Calculated properties

When electron carriers in LiScO2 (space group I41/amd, tetragonal) is calculated with r2SCAN + SOC, the peak relaxation-time-normalized power factor at 300 K with S at least 100 μV K⁻¹ in absolute value is 4.6 ×10¹⁰ W/(m K² s) and the peak relaxation-time-normalized power factor at 600 K with S at least 100 μV K⁻¹ in absolute value is 21 ×10¹⁰ W/(m K² s). When electron carriers in Cd4TeSeS2 (space group I-42m, tetragonal) is calculated with HSE06 + SOC, the (PF/τ)_max (300 K) is 1.5 ×10¹⁰ W/(m K² s), the (PF/τ)_max (600 K) is 4.0 ×10¹⁰ W/(m K² s) and the (PF/τ)_max (900 K) is 7.2 ×10¹⁰ W/(m K² s).